DFT results

3C polytype of SiC (F-43m) with phosphorus substituting for 6.25% of the silicon at a dopant density of 3.0×10²¹ cm⁻³, periodically repeated neutral dopants, lattice constants fixed at the undoped r2SCAN values, no SOC by LAK on r2SCAN geometries (remark: the same calculation in HSE06 missed its lab check) -> calculated ΔE$_g$ on doping (host-like band edges) -0.072 eV
P6_3mc ZnO with a substitutional Si_Zn concentration of 8.8×10²⁰ cm⁻³ (2.08% of Zn sites), periodically repeated neutral dopants, lattice constants fixed at the undoped r2SCAN values, no SOC by r²SCAN (remark: the same calculation in HSE06 missed its lab check) -> calculated ΔE$_g$ on doping (host-like band edges) -0.066 eV
P63mc phase of ZnO incorporating 2.6×10²¹ Nb atoms per cm³ in place of 6.25% of its Zn atoms, periodically repeated neutral dopants, lattice constants fixed at the undoped r2SCAN values, no SOC by HSE06 on r2SCAN geometries (remark: this method missed its lab check) -> calculated ΔE$_g$ on doping (host-like band edges) -0.232 eV
InGaZnO$_4$ in the R3m structure with 11.1% Lu occupancy of the In positions (dopant density 1.4×10²¹ cm⁻³), crystal with separate Ga and Zn layers, neutral dopants in a periodic supercell, undoped r2SCAN lattice parameters, without SOC by TASK on r2SCAN geometries (remark: the same calculation in HSE06 missed its lab check) -> calculated ΔE$_g$ on doping (host-like band edges) 0.131 eV
P42/mnm phase of SnO$_2$ containing 1.7×10²¹ silicon atoms per cm³ in place of 6.25% of its tin atoms, periodically repeated neutral dopants, lattice constants fixed at the undoped r2SCAN values, no SOC by r²SCAN (remark: the same calculation in HSE06 missed its lab check) -> calculated ΔE$_g$ on doping (host-like band edges) -0.256 eV
B-doped InAs (F-43m, 5.6×10²⁰ cm⁻³, 3.12% of In sites substituted), regular array of uncharged dopant atoms, r2SCAN+rVV10-optimized cell of the undoped host, spin-orbit effects omitted by HSE06 on r2SCAN geometries (remark: this method missed its lab check) -> calculated ΔE$_g$ on doping (host-like band edges) -0.116 eV
B-doped SiGe (F-43m, 8.7×10²⁰ cm⁻³, 3.7% of Ge sites substituted), ordered-alloy model without spin-orbit coupling, periodic arrangement of neutral dopant atoms, undoped bulk r2SCAN cell dimensions by HSE06 on r2SCAN geometries (remark: this method missed its lab check) -> calculated ΔE$_g$ on doping (host-like band edges) -0.059 eV
V-substituted 2H-MoS$_2$ (P63/mmc, 12.5% of the Mo sublattice, 2.3×10²¹ dopants/cm³), layered bulk crystal, periodic neutral dopants, pristine r2SCAN+rVV10 cell, no SOC by LAK on r2SCAN+rVV10 geometries (remark: the same calculation in HSE06 missed its lab check) -> calculated ΔE$_g$ on doping (host-like band edges) -0.158 eV
SiGe (F-43m) with Al on 6.25% of the Si sites (1.5×10²¹ cm⁻³), ordered alloy, periodic array of neutral dopants, at the undoped r2SCAN lattice, no spin-orbit coupling by r²SCAN (remark: the same calculation in HSE06 missed its lab check) -> calculated ΔE$_g$ on doping (host-like band edges) -0.067 eV
P63mc phase of ZnO incorporating 2.6×10²¹ Y atoms per cm³ in place of 6.25% of its Zn atoms, periodically repeated neutral dopants, lattice constants fixed at the undoped r2SCAN values, no SOC by HSE06 on r2SCAN geometries (remark: this method missed its lab check) -> calculated ΔE$_g$ on doping (host-like band edges) -0.216 eV
In-doped Si (Fd-3m, 7.7×10²⁰ cm⁻³, 1.56 at.% substitutional In), periodically repeated neutral dopants, lattice constants fixed at the undoped r2SCAN values, no SOC by TASK on r2SCAN geometries (remark: the same calculation in HSE06 missed its lab check) -> calculated ΔE$_g$ on doping (host-like band edges) -0.155 eV
heavily bismuth-doped SiGe (F-43m, 1.5×10²¹ dopant atoms/cm³ on 6.25% of the silicon sites), ordered-alloy model without spin-orbit coupling, periodic arrangement of neutral dopant atoms, undoped bulk r2SCAN cell dimensions by HSE06 on r2SCAN geometries (remark: this method missed its lab check) -> calculated ΔE$_g$ on doping (host-like band edges) -0.140 eV